DFT results

* amorphous HfO2 surface with OH at an areal density of 6.7 nm⁻², surface Hf atom (bonded to 6 O, and to N of the adsorbate; 3.2 Å below the adsorbate-free surface's top heavy atom) beside intact adsorbed NMe3, coverage 0.84 per nm²: r2SCAN+rVV10 (remark: one small patch, and a learned potential made the glass) shortest bond length Hf-O 2.02 Å, longest bond length Hf-O 2.27 Å, bond length Hf-N (to the adsorbate) 2.56 Å